Li₂MgHgF₆ (R3), +1% uniaxial strain along [0001]
functional: PBEsol
strain energy per atom: 0.202 meV per atom
σ (uniaxial, tension positive): 0.572 GPa

ordered CdS₀.₆Se₀.₄ (I4̄m2), +2% uniaxial strain along [001]
functional: PBEsol
strain energy per atom: 0.876 meV per atom
σ (uniaxial, tension positive): 0.556 GPa

α-Li₂O, +1.6% biaxial strain in the (110) plane
functional: r2SCAN+D3(BJ)-ATM
strain energy per atom: 2.601 meV per atom
mean biaxial stress (tension positive): 3.233 GPa

MgZnCd₂Te₄ (Cm), -3% biaxial strain in the (010) plane
functional: r2SCAN
strain energy per atom: 13.21 meV per atom
mean biaxial stress (tension positive): -2.121 GPa